Within hybrid DFT (HSE06), monoclinic C$_{9}$H$_{11}$Cl$_{3}$N$_{6}$Pt (No. 11) is found to have a calculated direct band gap of 3.64 eV, a calculated energy gap including spin-orbit interaction of 3.69 eV and a calculated lowest direct bandgap including spin-orbit interaction of 3.69 eV. Within r2SCAN+rVV10, TlBiOSe (P4/nmm) is found to have an energy above hull (E$_{hull}$) of 24 meV/atom, a cohesive energy of the solid of 3.44 eV per atom, a D$_{calc}$ of 9.32 g/cm³ and a SOC-corrected formation energy of -0.696 eV per atom. Within r2SCAN+rVV10, monoclinic Cs3 Dy2 Sc1 Te6 (No. 12) is found to have an electron DOS effective mass of 1.3 m_e, a conduction-band effective DOS at 300 K of 3.9e+19 cm⁻³, a splitting between the lowest and second-lowest conduction bands of 0.20 eV, an effective hole mass of 0.51 m_e, a DOS effective mass m*$_{DOS}$ (holes) of 1.0 m_e and a N$_{v}$ at 300 K of 2.5e+19 cm⁻³. Within DFT (r2SCAN), cubic Pt4 Si12 Sr1 (No. 204) is found to have an average atomic basin volume of strontium from Bader analysis of 17.3 Å3, an average atomic basin volume of platinum from Bader analysis of 24.0 Å3 and an average atomic basin volume of silicon from Bader analysis of 15.2 Å3. Within DFT (r2SCAN), orthorhombic Ag4 Au8 Si1 (No. 25) is found to have a calculated band gap E$_{g}$ of 0.00 eV. As measured, MgSiO3 (enstatite, Pbca) has a band gap of 8.8 eV (300 K, normal-incidence specular reflectance). Within hybrid DFT (HSE06), high-temperature clinoenstatite (magnesium metasilicate) is found to have a calculated direct band gap of 6.74 eV and a calculated energy gap including spin-orbit interaction of 6.58 eV. Within r2SCAN+rVV10 shifted to the HSE06 gap, orthorhombic C$_{7}$H$_{16}$N$_{2}$O (No. 18) is found to have a direct absorption onset at α = 1 μm⁻¹ of 6.41 eV, a calculated absorption onset relative to the band gap of 0.12 eV, a direct absorption onset at α = 10 μm⁻¹ of 7.07 eV, an α$_{dir}$(589 nm) of 0.00 per μm and a theoretical maximum power conversion efficiency of a 0.5 μm thick solar cell from direct absorption of 0.0 %. Within DFT (r2SCAN), rhombohedral Hf1 O12 Rb2 U3 (No. 166) is found to have a bandgap (r2SCAN, SOC not included) of 2.09 eV. monoclinic B3 Pt5 Rh1 (No. 12) was studied in DFT (r2SCAN), where its imaginary dielectric function ε$_{2}$ (interband only) at 3 eV equals 11 and its imaginary dielectric function ε$_{2}$ (interband only) at 5 eV equals 12. rhombohedral C2 N1 U4 (No. 166) was studied in DFT (r2SCAN), where its average QTAIM charge of U equals 1.33 e, its average QTAIM charge of C equals -1.79 e and its average QTAIM charge of N equals -1.74 e. monoclinic C$_{6}$H$_{8}$N$_{2}$O (No. 14) was studied in hybrid DFT (HSE06), where its calculated band gap E$_{g}$ equals 4.27 eV. Within DFT (r2SCAN), hexagonal Ba3 Ca1 Ga3 (No. 194) is found to have a Ba 5d PDOS at E$_{F}$ (states/eV/Ba atom) of 0.77, a Ca 3d PDOS at E$_{F}$ (states/eV/Ca atom) of 0.30, a Ga 4s PDOS at E$_{F}$ (states/eV/Ga atom) of 0.012 and a Ga 4p PDOS at E$_{F}$ (states/eV/Ga atom) of 0.46. orthorhombic Fe1 Pt3 (No. 59) was studied in DFT (r2SCAN), where its logarithmic volume derivative of the magnetic moment equals 0.36 and its bulk modulus (K) equals 242 GPa. Within r2SCAN+U, trigonal Cl6 Na1 Rb1 U1 (No. 163) is found to have a minimum U–Cl interatomic distance of 2.64 Å, a minimum Na–Cl interatomic distance of 2.81 Å and a minimum Rb–Cl interatomic distance of 3.31 Å. Within r2SCAN+rVV10, orthorhombic Ge2 Se1 Te1 (No. 26) is found to have an a-axis hole effective mass of 0.11 m_e, a hole effective mass along [010] of 0.25 m_e and a m*$_{h}$,∥c of 0.77 m_e. Measurements on Pm2O3 (Ia-3) find a density of 6.765 g/cm³ (cubic). Pm2O3 (Ia-3) was studied in DFT (r2SCAN) (remark: 4f levels left out), where its energy above hull (E$_{hull}$) equals 0.0 meV/atom and its D$_{calc}$ equals 6.68 g/cm³. Within DFT (r2SCAN), hexagonal Mn2 Pt3 Sr1 (No. 191) is found to have a mean atomic volume of 18.8 Å^3/atom. orthorhombic Mn1 O8 Sr4 Ta1 (No. 65) was studied in hybrid DFT (HSE06), where its calculated direct band gap equals 2.94 eV and its calculated energy gap including spin-orbit interaction equals 2.53 eV. Cs4RbKBi2 (P-6m2) was studied in r2SCAN+rVV10 shifted to the HSE06 gap, where its refractive index at 589 nm (E ⊥ c) equals 1.42 and its index of refraction for c-polarized light (589 nm) equals 2.48. TaO2F (Cc) was studied in DFT (r2SCAN), where its tantalum 5d occupation number per atom equals 2.2, its centroid of the occupied Ta 5d PDOS (E$_{VBM}$ = 0) equals -3.77 eV, its oxygen 2p occupation number per atom equals 4.8, its centroid of the occupied O 2p PDOS (E$_{VBM}$ = 0) equals -2.22 eV, its fluorine 2p occupation number per atom equals 5.6 and its centroid of the occupied F 2p PDOS (E$_{VBM}$ = 0) equals -4.02 eV. Within DFT (r2SCAN), orthorhombic Cu1 Pd14 Sb1 (No. 38) is found to have a minimum Pd–Cu interatomic distance of 2.70 Å, a minimum Pd–Sb interatomic distance of 2.70 Å and a closest Pd–Pd contact distance of 2.73 Å. monoclinic Ag2 Ba6 Ir1 (No. 14) was studied in DFT (r2SCAN), where its C$_{11}$ equals 23.0 GPa, its C$_{12}$ equals 10.0 GPa, its C$_{13}$ equals 8.3 GPa, its C$_{22}$ equals 26.6 GPa, its C$_{23}$ equals 12.8 GPa and its C$_{33}$ equals 19.6 GPa. Within r2SCAN+rVV10, Ba2SnS4 (P21/m) is found to have an energy separation between the two highest valence bands of 0.13 eV. Co5PdS8 (F-43m) was studied in DFT (r2SCAN), where its cobalt 3d occupation number per atom equals 7.6, its band center ε_3d − E$_{F}$ of occupied Co states equals -2.07 eV, its palladium 4d occupation number per atom equals 9.0, its band center ε_4d − E$_{F}$ of occupied Pd states equals -3.06 eV, its sulfur 3p occupation number per atom equals 4.5 and its band center ε_3p − E$_{F}$ of occupied S states equals -4.25 eV.